DFT results

formula, space group, case, method, remark, result
bilayer of WSSe (Se-W-S from the bottom) on MoSe2 sliding from AbA BcB to AbA CaC stacking, -, "stacking listed bottom to top, anions in uppercase, layers strained to a common in-plane lattice constant", r²SCAN+rVV10, not checked against measurements, "a 3.267 Å; biaxial strain in the MoSe2 layer -1.07 %; biaxial strain of the WSSe (Se-W-S from the bottom) layer 0.93 %; magnitude of the electrostatic potential step across a lone WSSe layer on this lattice 0.707 V; electrostatic potential step change (top − bottom, in vacuum) 82.4 mV; switchable out-of-plane polarization P_2D (half the absolute change in dipole per area) 0.365 pC/m"
rutile TiO2 with 1 Y for Ti and 1 interstitial H in 8 formula units, -, "lowest arrangement found, stress-free, space group P1", r²SCAN+rVV10, not checked against measurements, average Ti–ligand bond length 1.936 Å; length of the shortest bond to any titanium atom 1.843 Å; effective coordination number of Ti 5.4; Δr_max(Ti) from the ideal site 0.28 Å; average Y–ligand bond length 2.208 Å; length of the shortest bond to any yttrium atom 2.178 Å
non-crystalline In-Zn oxide of metal composition In:Zn = 1:1, -, "Zn atom (bonded to 4 O at 1.97 to 2.06 Å), pristine, quenched model 1", r2SCAN, such values missed their lab check; a learned potential made the glass, C_Q (e²qQ/h) of ⁶⁷Zn 19.5 MHz; quadrupolar asymmetry parameter ηQ 0.59
NiSi (nickel monosilicide), #62, Zn atom occupying a Ni lattice site, r²SCAN + defect scattering theory, not checked against measurements, "orientationally averaged specific residual resistivity (dilute limit) 6.15 μΩ cm per at.%; specific residual resistivity along the a axis (dilute limit) 4.55 μΩ cm per at.%; dρ_0,b/dc (c → 0) 6.11 μΩ cm per at.%; c-axis residual resistivity per atomic percent in the dilute limit 7.78 μΩ cm per at.%"